According to HSE06 (relaxed in HSE06), interstitial H in loosely packed, low-density amorphous InGaZnO₄ (5.24 g/cm³) (168-atom cell, configuration 8, Fermi energy at the conduction band edge, ½H₂ reference) (remark: a learned potential made the glass; not checked against measurements) has a formation energy at the most stable site (charge +1) of -1.05 eV and a formation energy at the most stable site (charge -1, counting only the hydride at -1) of 0.52 eV.

According to HSE06 (relaxed in HSE06), V_O in a-Ga-Zn-O (Ga:Zn = 5:1) (174-atom cell, configuration 8, Fermi energy at the conduction band edge, ½O₂ reference) (remark: a learned potential made the glass; not checked against measurements) has a formation energy at the most stable site (charge +2) of 3.38 eV and a formation energy at the most stable site (charge 0) of 2.97 eV.

According to HISS, interstitial H in amorphous In-Ga-Zn oxide (In:Ga:Zn = 2:3:1) (174-atom sample no. 6, Fermi level at the conduction band minimum, against ½H2) (remark: a learned potential made the glass; not checked against measurements) has a formation energy at the most stable site (charge +1) of -0.50 eV and a formation energy at the most stable site (charge -1, counting only the hydride at -1) of -0.21 eV.

According to DD-PBE0, a-In-Ga-Zn-O (In:Ga:Zn = 3:2:1) containing an H_i defect (174-atom cell, configuration 8, Fermi energy at the conduction band edge, ½H₂ reference) (remark: a learned potential made the glass; not checked against measurements; includes a lasting rearrangement of the glass) has a formation energy at the most stable site (charge -1, as a hydroxyl beside two trapped electrons) of -0.23 eV.

At the HSE06 (relaxed in HSE06) level, a-In-Ga-Zn-O (In:Ga:Zn = 10:1:1) containing an H_i defect (177-atom cell, configuration 5, Fermi energy at the conduction band edge, ½H₂ reference) (remark: a learned potential made the glass; not checked against measurements) shows a formation energy at the most stable site (charge +1) of -1.74 eV and a formation energy at the most stable site (charge -1, counting only the hydride at -1) of 0.98 eV.

At the HISS level, interstitial H in non-crystalline In-Zn oxide of metal ratio In:Zn = 1:1 (162-atom cell, configuration 6, Fermi energy at the conduction band edge, ½H₂ reference) (remark: a learned potential made the glass; not checked against measurements) shows a formation energy at the most stable site (charge +1) of -0.86 eV and a formation energy at the most stable site (charge -1, counting only the hydride at -1) of 0.22 eV.

According to HISS, interstitial H in non-crystalline In-Zn oxide of metal ratio In:Zn = 1:5 (averaged over samples, E_F at the CBM, relative to ½H₂) (remark: a learned potential made the glass; not checked against measurements) has a formation energy at the most stable site (charge +1) of -0.88 eV and a formation energy at the most stable site (charge -1, counting only the hydride at -1) of 0.23 eV.

According to HSE06 (relaxed in HSE06), a-In-Ga-Zn-O (In:Ga:Zn = 2:1:2) containing an H_i defect (averaged over samples, E_F at the CBM, relative to ½H₂) (remark: a learned potential made the glass; not checked against measurements) has a formation energy at the most stable site (charge +1) of -1.26 eV and a formation energy at the most stable site (charge -1, counting only the hydride at -1) of 0.81 eV.